| formula | case | method | remark | log10 of the fractional coverage of physisorbed or chemisorbed intact molecules in equilibrium with the gas at 250 °C, not counting reactions |
|---|---|---|---|---|
| dried a-SiO2 with strained, exposed Si sites and 1.4 free OH/nm² | H2 adsorbed on a full inhibitor layer of aniline (bound by aniline → C6H6N* + H*; 1.4 per nm²), supercell area 1.45 nm², p_gas = 10 Pa | transition-state theory on HSE06-D3(BJ)//r2SCAN+rVV10 | r2SCAN+rVV10 missed its lab check on layers' densities and losses; one patch of a glass that a learned potential made; the slab has a lower form | -7.9 |